Calculated properties

NiSi (space group Pnma, orthorhombic), isolated [100] nanowire with a diameter of 0.77 nm, made, periodic Ni10Si10 cell of 20 atoms, current parallel to the wire, at 300 K
functional: RPBE on rescaled r²SCAN geometries
remark: not checked against measurements; partly reconstructed from the ideal cut
conductance in the ballistic limit: 2.55 G₀
specific ballistic conductance Gb/A: 0.411 ×10¹⁵ S/m²
conductance per unit cross section relative to bulk in the ballistic limit: 0.645
conductivity ratio σ/σ_bulk assuming equal, constant relaxation times: 0.195

amorphous TiO2, reaction Ti-O + H2 → Ti-H + H-O of one molecule with one Ti-O bond, at one 2.22 Å bond picked as typical, with the attacked Ti bonded to 6 O, and the leaving O to 4 Ti at angles of 101°, 109° and 141° to the bond
functional: r²SCAN+rVV10
remark: not checked against measurements; a learned potential made the glass; the search is unsure in glasses with a metal; includes a lasting rearrangement of the glass
energy of the unreacted molecule adjacent to the bond vs. the isolated molecule and guest-free glass: 0.20 eV

5-layer stack of MoS2 in AbA BcB AbA BaB CbC stacking, site order: bottom to top, uppercase = anion
functional: DFT-LDA
remark: not checked against measurements
atom-averaged electrostatic potential of layer 2 minus that of layer 1 (counting from the bottom): -66.0 mV
atom-averaged electrostatic potential of layer 3 minus that of layer 2 (counting from the bottom): 78.1 mV
atom-averaged electrostatic potential of layer 4 minus that of layer 3 (counting from the bottom): 1.9 mV
atom-averaged electrostatic potential of layer 5 minus that of layer 4 (counting from the bottom): 68.7 mV

Al(CH3CH(CH2)CH3)F2 adsorbed at the (100) face of RuAl with Al termination
functional: rev-vdW-DF2
remark: this method missed its lab check
Ead (negative = bound): -2.58 eV
energy of formation from Al(s), CH4(g), HF(g) and H2(g): -2.71 eV

perovskite-structured BaTiO3, (111) film clamped to the lattice of SrRuO3, space group R3m, pseudocubic axes a ≤ b ≤ c, single domain at 0 K and fixed strain
functional: r²SCAN+rVV10 with PBEsol's Born charges and ε∞
remark: this method missed its lab check; the cell is polar, so this may be a frozen ferroelectric's response; r2SCAN+rVV10 missed a lab check of how strain shifts anatase's soft mode
out-of-plane induced polarization at 1 MV/cm (softer sense): 5.11 μC/cm²
stored energy density at an out-of-plane field of 1 MV/cm in the softer direction: 2.72 J/cm³

polar o-phase (Pca21) ZrO2 (001) film with 6 layers of metal ions and vacuum on both sides, 27 Å² surface cell with NH occupying 2 of the O sites on each side, polar along [001], faces identified by polarization as cut
functional: r²SCAN+rVV10
remark: not checked against measurements; the film left that phase as it relaxed, and what it became depends on the search
average bond length of 3-fold coordinated O at the positive polar surface: 2.11 angstrom
average Bader charge of 3-fold coordinated O on the positive polar surface: -1.33 e

Cl-terminated Si(001)-(2×1), reaction AsH3(g) + Cl* → AsH2* + HCl(g) (exchange with a surface group; the two bonds swap partners) at a surface Ge atom next to Si, 2.36 nm² surface cell
functional: transition-state theory on HSE06-D3(BJ)//r²SCAN+rVV10 with a CCSD(T) cluster correction
remark: not checked against measurements
log_10 r for barrier crossing from the gas phase (r in s⁻¹ per unoccupied site, p = 1 Torr, T = 400 °C): -3.7
log_10 r for barrier crossing from the gas phase (r in s⁻¹ per unoccupied site, p = 1 Torr, T = 600 °C): -2.2
log_10 r for barrier crossing from the gas phase (r in s⁻¹ per unoccupied site, p = 1 Torr, T = 800 °C): -1.2
log_10 r for barrier crossing from the gas phase (r in s⁻¹ per unoccupied site, p = 1 Torr, T = 1000 °C): -0.5

TiSi2 (space group Fddd, orthorhombic), Ge(Ti)
functional: PBEsol on r²SCAN geometries
remark: not checked against measurements
dissolution energy of Ge with elemental bulk Ge and Ti as reference states: 4.55 eV